Task: estimate the DFT-HSE06 result for Sr3NiRu2O9 (space group P-3c1, no. 165).
Answer: energy of formation -1.9 eV per atom

Task: estimate the DFT-r2SCAN result for YFeB4 (space group Cmmm) (no spin).
Answer: energy of formation -0.6 eV per atom

Q: What does PBE0 give for strontium bromoiodide (SrIBr) (space group P4/nmm, no. 129)?
A: The energy of formation is -2.1 eV per atom.

Q: What does DFT-r2SCAN give for Co6IrPd (space group Fm-3m)?
A: The energy of formation is 0.0 eV per atom.

Q: What does DFT-r2SCAN give for Sc5OsPb3 (space group P63/mcm)?
A: The energy of formation is -0.5 eV per atom.

Q: What does r2SCAN+rVV10 give for α-PbF2 (space group Pnma) (no spin)?
A: The energy of formation is -2.6 eV per atom.
As measured, PbF2 (orthorhombic, Pnma) has a formation enthalpy of -677 kJ/mol.

Q: What does r2SCAN+rVV10 give for barium fluosilicate (BaSiF6) (space group R-3, no. 148)?
A: The energy of formation is -3.9 eV per atom.
As measured, BaSiF6 (R-3m) has a formation enthalpy of -2894 kJ/mol (298 K).

Task: estimate the DFT-HSE06 result for Hf4Ta2O13 (space group P-1, no. 2).
Answer: energy of formation -3.4 eV per atom